At the r²SCAN level, thorium iron rhenium boride (Th$_{2}$FeReB$_{8}$) in Amm2, #38 shows a formation energy of -0.55 eV per atom.
As measured, Sb2Se3 (Pnma) has an electron affinity of 4.15 eV. At the r²SCAN+D3(BJ) level, a free-standing 2D crystal of rhombohedral Sb$_{2}$Se$_{3}$ (2 ML) shows an electron affinity (EA) of 4.84 eV.
At the GGA-PBE level, Cd$_{4}$Te$_{3}$Se in P$\bar{4}$3m, #215 shows a formation energy of -0.44 eV per atom.
At the GGA-PBE level, HfSnGeSiO$_{8}$ in C2, #5 (remark: doubtful: it includes the strain energy of another functional's geometry) shows a ΔE$_{mix}$ vs. C2 Sn$_{2}$GeSiO$_{8}$ and C2 Hf$_{2}$GeSiO$_{8}$ of 12.28 meV atom⁻¹.
According to GGA-PBE, Cu$_{2}$AlInW$_{4}$O$_{16}$ in C2, #5 has a formation energy of -1.96 eV per atom.
At the r²SCAN level, intermetallic CoPd$_{2}$Ni in Cmmm, #65 shows a total magnetic moment per atom of 0.90 μB per atom.
According to HSE, tellurium at the bromine position in Cs$_{2}$IBr in P4/mmm, #123 (substitution level 1/8) has a calculated max. energy gap near E$_{F}$ of 2.637 eV, a calculated HOMO-LUMO energy gap ΔE$_{HL}$ of 1.252 eV, a net magnetic moment of the simulation cell (spin only) of 1 Bohr magnetons and a maximum atom-resolved spin moment of 0.464 Bohr magnetons.
At the HSE06@PBE level, a free-standing 2D crystal of ZnGeBr$_{6}$ in R3, #146 (2 ML) shows a calculated minimum direct energy gap of 2.434 eV.
According to GGA-PBEsol, VMoW2O10 in Cm has a formation energy of -2.15 eV per atom.
At the PBE0@PBE level, HfSiO$_{4}$ in I4$_{1}$/amd, #141 shows a calculated minimum direct energy gap of 8.581 eV.
At the r²SCAN level, a free-standing 2D crystal of Zr$_{4}$N$_{4}$Cl$_{3}$Br (remark: doubtful) shows an electron affinity (EA) of 4.57 eV.
At the rev-vdW-DF2 level, palladosilicide (Pd$_{2}$Si) shows a DOS within ~0.4 eV of E$_{F}$ of 0.213 states/eV per atom.
At the HSE level, the (100) surface of HfTiO4 in I-4m2 (7.8 Å film) shows an electron affinity (EA) of 3.33 eV.
According to optB86b-vdW, a free-standing 2D crystal of BiSbTe$_{3}$ in R3m, #160 (thickness 1 layer) has an electron affinity (EA) of 4.42 eV.
At the GGA-PBEsol level, a neutral antimony-on-bismuth antisite (site 1 of 2) in a sheet of Bi$_{2}$InSbTe$_{6}$ (vs. pure elements, 20 atoms/cell) shows a defect formation energy of 0.21 eV.
At the PBE+D3(BJ) level, a free-standing 2D crystal of SnGeSe$_{4}$ in P2/m, #10 (2 ML) shows a cleavage energy E$_{cl}$ of 0.39 J m-2.
At the GGA-PBEsol level, Ni4GeSi3 in Pm (remark: doubtful: it includes the strain energy of another functional's geometry) shows a formation energy of -0.50 eV per atom.
At the GGA-PBEsol level, a neutral vacant magnesium site (site 1 of 2) in magnesium zinc oxide (Mg$_{3}$ZnO$_{4}$) in C2/m, #12 (cell size N$_{atoms}$ = 32) shows an average displacement of first-nearest-neighbor atoms away from the defect site of 0.155 Å and a maximum host-atom displacement Δr$_{max}$ of 0.192 Å.
At the PET-OMat-S (machine-learned potential) level, Co$_{2}$Br$_{5}$Cl in Amm2, #38 (remark: doubtful: it includes the strain energy of another functional's geometry) shows a formation energy of -0.55 eV per atom.
According to r²SCAN, copper at the palladium position in lanthanum palladium arsenide (LaPd$_{2}$As$_{2}$) in I4/mmm, #139 (substitution level 1/10) has a unit-cell edge length a of 4.311 Å, a cell length c of 10.47 Å, an average nearest-neighbor distance at the 4-coordinate dopant site of 2.485 Å and a ΔV$_{atom}$/V$_{atom}$ of -0.527 %.
At the PBE+D4 level, a neutral sulfur-on-gallium antisite in indium gallium sulfide (InGaS$_{2}$) in P$\bar{3}$m1, #164 (in-plane strain: +0.75% biaxial, plane: (0001), cell size: 32 atoms, μ$_{i}$ = μ$_{i}$(pure element)) (remark: doubtful: it includes the strain energy of another functional's geometry) shows a defect formation energy of 2.34 eV.
According to PBE+D3(BJ), Ga$_{4}$Se$_{3}$S in P3m1, #156 has a unit-cell edge length a of 3.731 Å and a cell length c of 15.71 Å.
In the lab, GeBi2Te4 (R-3m) shows a band gap of 0.23 eV. At the HSEsol level, GeBi2Te4 in R-3m shows a calculated electronic band gap of 0.85 eV.
According to GGA-PBE, a (110)-oriented film of tantalum carbide (TaC) (roughly 8 Å in thickness, outermost Ta sites occupied by Hf) has a vacuum work function of 3.15 eV.
At the GGA-PBEsol level, intermetallic CoRuCu$_{2}$Al$_{8}$ in I4/mmm, #139 shows a formation energy of -0.24 eV per atom.
According to HSE, the (11$\bar{2}$0) surface of GaAlAsSb in R3m, #160 (10.5 Å thick film) has an electron affinity (EA) of 4.11 eV.
According to r²SCAN, antimony at the germanium position in A15 Nb$_{3}$Ge (substitution level 1/8) has a substitution energy of -0.01 eV.
At the GGA-PBEsol level, intermetallic CoCu in P$\bar{6}$m2, #187 shows a bulk modulus of 201 GPa.
At the GGA-PBE level, Li2VO3 in Cc shows a separation of the closest pair of atoms of 1.940 Å.
According to MACE-MPA-0 (machine-learned potential), a neutral Cu interstitial in SiGe in Cm (30-atom cell, Si-rich) has a defect formation energy of 1.29 eV.
According to rSCAN, lithium gallium sulfide (LiGaS$_{2}$) in R3m, #160 has a formation energy of -1.08 eV per atom.
At the GGA-PBE level, the (010) surface of HfWO4 in Pmmm (3.4 Å film) shows a vacuum work function of 4.61 eV.